{"formula": "HfTi5C3", "sg": "C2/m", "case": "neutral C vacancy (site 1 of 4), 36-atom cell", "xc": "r²SCAN+D3(BJ)-ATM", "electronic density of states near the Fermi level (within about 0.4 eV) [states/eV per atom]": 0.651}
{"formula": "TaNiSi", "sg": "Pnma", "xc": "PBEsol", "electronic density of states near the Fermi level (within about 0.4 eV) [states/eV per atom]": 0.562}
{"formula": "Cr₃Ru", "sg": "P4/mmm", "xc": "MS-PBEl", "remark": "doubtful", "electronic density of states near the Fermi level (within about 0.4 eV) [states/eV per atom]": 0.724, "spin polarization near the Fermi level [%]": 34.05, "largest local magnetic moment (spin contribution) [μ_B]": 1.439}
{"formula": "V₇Al", "sg": "Cmmm", "case": "neutral Al-site vacancy, 32 atoms per supercell", "xc": "HSE06", "electronic density of states near the Fermi level (within about 0.4 eV) [states/eV per atom]": 0.837}
{"formula": "K₂TiNbO₆", "sg": "P4mm", "case": "Bi substituting for Ti, 1 of 4 replaced", "xc": "vdW-DF-cx", "electronic density of states near the Fermi level (within about 0.4 eV) [states/eV per atom]": 0.394, "total magnetic moment per cell [μ_B]": 0.001, "largest local magnetic moment (spin contribution) [μ_B]": 0.000}
{"formula": "Zr3N2", "sg": "R-3c", "xc": "BLYP", "electronic density of states near the Fermi level (within about 0.4 eV) [states/eV per atom]": 0.512}
{"formula": "TaNb₂AlB₈", "sg": "P6/mmm", "xc": "HSE03", "electronic density of states near the Fermi level (within about 0.4 eV) [states/eV per atom]": 0.223}
{"formula": "GeSi11C2", "sg": "R3m", "case": "N substituting for C (site 1 of 2), 1 in 6", "xc": "HSE06", "electronic density of states near the Fermi level (within about 0.4 eV) [states/eV per atom]": 0.083}
{"formula": "La8As3P3N", "sg": "R-3m", "case": "neutral As vacancy, 30-atom cell", "xc": "HSE06", "electronic density of states near the Fermi level (within about 0.4 eV) [states/eV per atom]": 0.448}
{"formula": "Ca₂Cu₄PtGe₃", "sg": "P4̄m2", "xc": "r²SCAN", "electronic density of states near the Fermi level (within about 0.4 eV) [states/eV per atom]": 0.367}
{"formula": "Cu3Au-type Pt₃Sn", "case": "Be substituting for Sn, 1 of 8 replaced", "xc": "OFR2", "electronic density of states near the Fermi level (within about 0.4 eV) [states/eV per atom]": 0.409}
{"formula": "LaRuSn", "sg": "C2/m", "case": "neutral La vacancy, 36-atom cell", "xc": "HSE06", "electronic density of states near the Fermi level (within about 0.4 eV) [states/eV per atom]": 0.429}
{"formula": "TiRuSi", "sg": "Pnma", "xc": "MS0", "electronic density of states near the Fermi level (within about 0.4 eV) [states/eV per atom]": 0.384}
{"formula": "CoCN2", "sg": "P63/mmc", "case": "neutral N-on-C antisite, 32-atom cell", "xc": "HSE06", "electronic density of states near the Fermi level (within about 0.4 eV) [states/eV per atom]": 0.216}
{"formula": "SrAu2Ga2", "sg": "Cmme", "case": "Hg substituting for Ga (5-fold site), 1 in 12", "xc": "HSE06", "electronic density of states near the Fermi level (within about 0.4 eV) [states/eV per atom]": 0.367}
{"formula": "Pd", "case": "Ta substitutional, 6.25% Ta doping", "xc": "r²SCAN", "electronic density of states near the Fermi level (within about 0.4 eV) [states/eV per atom]": 1.162}
{"formula": "NiB", "sg": "Cmcm", "case": "O substituting for B, 12.5% O", "xc": "vdW-DF-cx+U", "electronic density of states near the Fermi level (within about 0.4 eV) [states/eV per atom]": 0.312}
{"formula": "BaIr₂BAs", "sg": "I4mm", "case": "Ge substituting for As, 1 of 5 replaced", "xc": "vdW-DF-C09", "electronic density of states near the Fermi level (within about 0.4 eV) [states/eV per atom]": 0.365}
{"formula": "TaRh₃", "sg": "R3̄m", "xc": "r²SCAN+SOC", "electronic density of states near the Fermi level (within about 0.4 eV) [states/eV per atom]": 0.627}
{"formula": "CaPd₂Sn", "sg": "Pmmn", "xc": "r²SCAN+SOC", "electronic density of states near the Fermi level (within about 0.4 eV) [states/eV per atom]": 0.401}
{"formula": "Ta₃V₂CN₄", "sg": "P6̄m2", "case": "Zr substituting for Ta (site 1 of 2), 1 of 12 replaced", "xc": "PBEsol", "electronic density of states near the Fermi level (within about 0.4 eV) [states/eV per atom]": 0.449}
{"formula": "Ir₃Rh", "sg": "P4/mmm", "case": "neutral Ir-site vacancy (next to 8 Ir and 4 Rh), 32 atoms per supercell", "xc": "optB86b-vdW", "electronic density of states near the Fermi level (within about 0.4 eV) [states/eV per atom]": 1.058}
{"formula": "Si₇C₄Ge₃", "sg": "P1", "case": "neutral Li interstitial, 28 atoms per supercell", "xc": "PBEsol", "electronic density of states near the Fermi level (within about 0.4 eV) [states/eV per atom]": 0.179}
{"formula": "Y₃Pd₂Sn₃", "sg": "P31m", "case": "Cd substituting for Pd, 1 of 6 replaced", "xc": "r²SCAN", "remark": "doubtful: the cells may differ in a second way, such as a distortion that only some of them made, so their differences needn't come from the stated change", "electronic density of states near the Fermi level (within about 0.4 eV) [states/eV per atom]": 0.468}